r2SCAN predicts that Al3Ga2P5 (space group Imm2) has a volume of 20.4 Å³ per atom.
PBEsol predicts that a (100) surface slab of In3Ru (about 10 Å thick) has a work function of 4.12 eV.
r²SCAN+rVV10 predicts that As at the S position (AsS) (site 2 of 3) in a sheet of S6Se4Sn5 (1 in 12) (remark: doubtful) has a net spin moment of the cell of 0.333 μB and a largest spin moment on one atom of 0.089 μB.
HISS+SOC predicts that the (110) face of I3InSn (space group C2/m, #12) (8.6 Å film) (remark: doubtful: it includes the strain energy of another functional's geometry) has a surface energy of 0.08 J/m².
PBEsol gives Zr6C3O2 (space group C2/m) an elastic Debye temperature of 576.3 K.
HSE06 gives Sc substituting for Lu in Lu2Si2O7 (space group C2/m) (16.7% Sc) a lattice constant a of 6.720 Å, a lattice constant b of 8.804 Å, a lattice constant c of 4.720 Å, a mean distance from the doped site to its 6 nearest neighbours of 2.128 Å and a change in volume per atom of -1.667 %.
PBEsol gives Al2Ta3W3 (space group Pmm2, #25) a density of states within about 0.4 eV of the Fermi level of 0.856 states/eV per atom, a shear modulus (Hill average) of 91.47 GPa, a Young's modulus (Hill average) of 241.8 GPa, a highest zone-centre vibration of the computed cell of 335.2 cm⁻¹, a Poisson's ratio (Hill average) of 0.322 and a longitudinal speed of sound in a polycrystal of 4.842 km/s.
r²SCAN-L gives Ir at the Ta position (IrTa) in M-type gadolinium tantalate (1 in 4) (remark: doubtful: it includes the strain energy of another functional's geometry) a substitution energy of 9.41 eV.
LDA predicts that the (11-20) face of Br2INa (space group P6_3/mmc, #194) (4.6 Å film) (remark: doubtful: it includes the strain energy of another functional's geometry) has a surface energy of 0.16 J/m².
PBEsol+SOC gives Dy at the Lu position (DyLu) in pyrochlore lutetium stannate (1 in 8) a net spin moment of the cell of 4.912 μB, a largest spin moment on one atom of 4.746 μB and a largest orbital moment on one atom, in size of 2.570 μB.
r2SCAN gives the (11-20) surface of SrAl2As2 (space group P63/mmc) (4.0 Å film) an electron affinity of 2.73 eV.
PBEsol gives a neutral Pt-on-Cu antisite (site 2 of 3) in Pt6AuCu5 (space group Immm) (36-atom cell, from the pure elements) a formation energy of 0.20 eV.
HSEsol gives NiCu8Ga6 (space group R-3) a calculated band gap of 0.00 eV.
r2SCAN predicts that P4Rh4SSe3 (space group R3, #146) has a hole mass (harmonic mean over directions) of 0.385 m_e, a median energy of the optical transitions of 3.414 eV and an energy of mixing from RhPSe and RhPS in the P213 structure of 10.34 meV/atom.
PBEsol predicts that the (110) face of PtRu (space group P4/nmm, #129) (3.8 Å film) has a calculated band gap of 0.00 eV.
PBEsol predicts that Cu3Pd8 (space group C2/m, #12) has a lowest optical phonon at the zone centre (negative if imaginary) of 67.92 cm⁻¹.
HSE06 gives the (100) face of CoO3Yb (space group Pnma, #62) (10.8 Å film) (remark: 4f levels left out) a calculated band gap of 2.80 eV.
PBEsol+D3(BJ) gives the (0001) surface of Ba3AlN3 (space group P63/m) (11.1 Å film) an ionization energy of 2.33 eV.
r2SCAN predicts that Cd at the In position (CdIn) in InPd2SbTi2 (space group Fdd2, #43) (1 in 4) has a net spin moment of the cell of 0.999 μB and a largest spin moment on one atom of 0.253 μB.
PBEsol predicts that Pb5HgTe6 (space group C2/m) has a lattice constant a of 7.769 Å, a lattice constant b of 13.60 Å and a lattice constant c of 7.828 Å.
HSE06 gives the (11-20) face of CdInPS (space group R3m, #160) (4.1 Å film) an electron affinity of 3.34 eV.
WC gives the (010) face of Ba4I4Te (space group C2/m, #12) (7.3 Å film) (remark: doubtful: it includes the strain energy of another functional's geometry) a surface energy of 0.38 J/m².
LDA predicts that the (110) face of Ag2AlY (space group Fm-3m, #225) (9.5 Å film) has a work function of 3.40 eV.
PET-OMat-S (machine-learned potential) gives a neutral La vacancy in RbK2LaBr6 (space group R3) (40-atom cell, from the pure elements) a formation energy of 10.86 eV.